First-principles data

Q: What does r2SCAN+rVV10 give for Sb1 Te4 Y1 (P4/nmm, no. 129)?
A: The width of the spectral range with hyperbolic behavior is 0.99 eV, the chroma C* is 16, the CIE 1976 lightness (L*) is 82, the a* (redness/greenness) is 2, the CIELAB b* is 16 and the lowest of the three principal plasma energies is 0.65 eV.

Q: What does r2SCAN+rVV10 give for Ca2 Ge1 (P63/mmc, no. 194)?
A: The width of the spectral range with hyperbolic behavior is 0.00 eV, the chroma C* is 4, the CIE 1976 lightness (L*) is 77, the a* (redness/greenness) is -2, the CIELAB b* is -3 and the total solar absorptance of a smooth, flat surface is 55 %.

Task: estimate the r2SCAN meta-GGA result for Ca1 Hg1 Li12 (Fm-3c, no. 226).
Answer: width of the spectral range with hyperbolic behavior 0.00 eV, chroma C* 2, CIE 1976 lightness (L*) 97, a* (redness/greenness) -1, CIELAB b* 2 and lowest of the three principal plasma energies 4.45 eV

Task: estimate the r2SCAN+rVV10 result for Th2O2Te3 (P4mm).
Answer: width of the spectral range with hyperbolic behavior 1.47 eV, chroma C* 4, CIE 1976 lightness (L*) 59, a* (redness/greenness) 1, CIELAB b* -4 and lowest of the three principal plasma energies 0.32 eV

Task: estimate the r2SCAN+rVV10 result for Ag1 Sb3 Sn1 Te3 (R3m, no. 160).
Answer: width of the spectral range with hyperbolic behavior 0.00 eV, chroma C* 1, CIE 1976 lightness (L*) 92, a* (redness/greenness) 0.00, CIELAB b* -1 and lowest of the three principal plasma energies 1.63 eV

Q: What does r2SCAN meta-GGA give for B2 Nb3 (P4/mbm, no. 127)?
A: The width of the spectral range with hyperbolic behavior is 0.00 eV, the CIE 1976 lightness (L*) is 78, the lowest of the three principal plasma energies is 4.25 eV and the plasmonic FOM (−Re ε/Im ε) at 633 nm is 0.00.

Q: What does r2SCAN+rVV10 give for H1 Sc1 Si1 (Cmcm, no. 63)?
A: The width of the spectral range with hyperbolic behavior is 0.00 eV, the chroma C* is 3, the CIE 1976 lightness (L*) is 77, the a* (redness/greenness) is 0.00, the CIELAB b* is 3 and the lowest of the three principal plasma energies is 2.81 eV.

Q: What does r2SCAN meta-GGA give for Ca1 Cd1 Pd1 (Pnma, no. 62)?
A: The width of the spectral range with hyperbolic behavior is 0.00 eV, the chroma C* is 11, the CIE 1976 lightness (L*) is 84, the a* (redness/greenness) is -1, the CIELAB b* is 11 and the lowest of the three principal plasma energies is 4.53 eV.